Calculated properties

DD-r2SCAN run on wurtzite AlN (space group P63mc), Ge on Al's site next to Ti on Al's site, in its lowest form at each charge (remark: not checked against measurements) finished: lowest principal value of the defect elastic dipole, q = +1, Fermi energy at the valence-band maximum (expansion positive) = 4.2 eV, middle of the three eigenvalues of the elastic dipole P, charge state q = +1, Fermi level pinned at the VBM, P > 0 for expansion = 6.2 eV, P_max(q = +1, E_F = E_VBM), largest eigenvalue of the elastic dipole tensor (positive = expansion) = 10.5 eV
PW6B95-D3(BJ)//ωB97X-D3(BJ) run on pre-reactive complex for the oxidative addition reaction RuCl2(CO)2 + H2O → RuH(OH)Cl2(CO)2 in the gas phase, singlet state (remark: not checked against measurements) finished: relative enthalpy ΔH at 298 K (isolated reactants taken as zero) = -104.6 kJ/mol
r2SCAN run on Pt2Si (space group I4/mmm), free-standing 2.96 nm thick (101) film, 27 atomic layers, both faces Pt-terminated and cut 0.82 Å above the next Si layer finished: relaxed interlayer distance between layers 1 and 2 from the top = 0.520 Å, relaxed interlayer distance between layers 2 and 3 from the top = 0.922 Å, relaxed interlayer distance between layers 3 and 4 from the top = 1.597 Å
HSE06 run on c-elemental silicon, complex of Fe in an interstitial position and a substitutional Al atom, spin-polarized, total moment 4 μB at charge state +1 and 3 μB at charge state 0 (remark: such values missed their lab check) finished: FWHM at 0 K of the luminescence from electron capture by a centre of charge +1 = 0.10 eV
ωB97M-V//ωB97X-D3(BJ) run on gaseous CrO2(OEt)2, name: diethoxodioxochromium finished: Cr 3d contribution to the orbital occupied by the extra electron at the optimized anion geometry = 63 %, O 2p contribution to the orbital occupied by the extra electron at the optimized anion geometry = 29 %, proportion of the additional electron's orbital in the relaxed negative ion not described by the free atoms' occupied shells = 6 %, r.m.s. radius of the attached electron's orbital in the geometry-optimised anion = 1.3 Å
a mean-field microkinetic model on rev-vdW-DF2 (worse than guessing on published processes) run on thermal ALD of CuAl2 on Al/Cu-terminated θ-CuAl2(101) from [Cu(Me-amd)]2, then Al(CH3)3, doses: 10 Pa for 2 s then 100 Pa for 10 s, with 5 s purges, Me-amd: N,N'-dimethylacetamidinate (remark: this model missed its lab check; growth from the precursor alone may be false; the precursor already loosens a ligand as it lands; the model has no sink for the precursor's carbon, so any that stays limits growth; saturation is unsure, as dense layers rebuild the surface; no growth of CuAl2, with solid C favoured; that may be false, as this functional puts deposition too far uphill; the co-reactant alone keeps depositing its own metal; a gap in growth may be false, as a full layer can jam in the model) finished: net Al GPC at 200 °C = 0.019 atoms/nm², net Cu GPC at 200 °C = 0.029 atoms/nm²
rev-vdW-DF2 run on XeF2/Al(111), clean surface, coverage 0.91 per nm², reacted: split into Xe (unbound) and 2 × F (on Al), 2 Xe-F bonds opened finished: min. d(F–Al), adsorbate F to surface Al = 1.69 Å
r2SCAN-D4//ωB97X-D3(BJ) run on the gas-phase abstraction SiCl(CH3)3 + CH3 → SiCl(CH2)(CH3)2 + CH4 (remark: the same calculation in ωB97M-V missed its lab check on activation energies) finished: ΔH‡(298 K) relative to separated reactants on the doublet surface = 36.8 kJ/mol
ωB97M-V/SMD//B3LYP-D4 with no outer waters run on aqueous conversion of [Ba(C6H5O2)(H2O)8]⁺ (capped square antiprismatic, singlet, ligand bound by 1 phenolic O, protonated at phenolic O) to [Ba(C6H5O2)(H2O)6]⁺ (pentagonal bipyramidal, singlet, ligand bound by 1 phenolic O, protonated at phenolic O), balanced by liquid water; ligand, in any protonation state: catecholate (remark: not checked against measurements) finished: standard Gibbs energy change at 25 °C = -4.5 kJ/mol
r2SCAN on HSE06 geometries run on monoclinic zirconium(IV) oxide (space group P21/c), complex of a substitutional Ta impurity at the Zr site and a substitutional Al impurity at the Zr site, charge +1, spin 1/2, about C1 symmetry, nucleus: O with 1 Al at 1.85 Å and 2 Zr at 2.05 to 2.17 Å, 2.67 Å from the atom with the most spin (remark: a lower, rearranged state exists) finished: electric quadrupole interaction constant eQV_zz/h of O-17 = -0.89 MHz, Voronoi atomic spin population ρ = 0.058 electrons
PW6B95-D3(BJ)//ωB97X-D3(BJ) run on the gas-phase ligand exchange AlF3 + GeH4 → AlHF2 + GeH3F (remark: not checked against measurements) finished: heat of reaction ΔH at 298 K = 108.7 kJ/mol
RPBE run on (112)[1-10] symmetric tilt grain boundary in C11b WSi2, uniaxial tensile strain along the GB normal, no Poisson contraction, 0 K, 42-site bicrystal, narrowest width 4.5 Å, GB separation 14 Å, cutoff energy 450 eV (remark: not checked against measurements; usually a few % past an instability) finished: ideal tensile strength (maximum normal stress) = 23.1 GPa
r2SCAN run on amorphous In-Ga oxide (In:Ga = 2:1), In atom (bonded to 6 O; to 5 O without the defect; 2.55 Å from the defect) at interstitial H (charge -1; as a hydroxyl; nearest metals In at 2.4 Å, In at 2.5 Å, In at 2.5 Å, In at 2.6 Å and Ga at 3.0 Å) (remark: not checked against measurements; a learned potential made the glass; metals trap two of the electrons, and in HSE06 such forms are almost never as stable as charge +1; includes a lasting rearrangement of the glass; without the cell's charged background, about 0.2 eV higher per unit of positive charge; with the core hole its sign may differ) finished: In 1s binding energy shift without final-state effects, relative to the In average in the defect-free film = 0.02 eV, defect-induced initial-state shift in the In 1s binding energy of the same atom = -0.19 eV
r2SCAN run on amorphous 3:1:1 indium-gallium-zinc oxide, O atom (bonded to 2 In and 1 Zn; 3.30 Å from the defect) at interstitial H (charge -1; as H on metal; nearest metals In at 1.8 Å, In at 1.9 Å, In at 3.1 Å, In at 3.3 Å and Ga at 3.4 Å) (remark: not checked against measurements; a learned potential made the glass; usually not the lowest form at this charge; without the cell's charged background, about 0.2 eV higher per unit of positive charge; with the core hole its sign may differ) finished: O 1s binding energy shift without final-state effects, relative to the O average in the defect-free film = -0.32 eV, defect-induced initial-state shift in the O 1s binding energy of the same atom = -0.20 eV
HSE06 (partly with r2SCAN force constants) + T-matrix and Boltzmann transport run on 4H-carborundum, substitutional Ga impurity at the C site, 4H polytype, C(h) site, neutral charge state, 1 unpaired electron, defect concentration 1×10²⁰ cm⁻³, directionally averaged (remark: the same calculation in r2SCAN missed its lab check; leaves out scattering by the defect's spin or reorientation; rough, as its electronic state depends on the k-points) finished: lattice thermal conductivity reduction at room temperature = 74 %, thermal resistivity increment ΔW (300 K) = 6.2 m K/kW
PBEsol run on α-cristobalite SiO2(101) with 4.9 single silanols per nm², band of the rock of CH3 bonded to N (the 2nd highest in wavenumber of 3 such; 3 modes per cell) at the reacting site after the step O-H* + HfCp(NMe2)3 → O-Hf(NMe2)3* + CpH, 1.6 nm² cell (remark: such values missed their lab check in r2SCAN+rVV10; the product may have lower forms) finished: intensity-weighted band center in the harmonic approximation = 1132 cm-1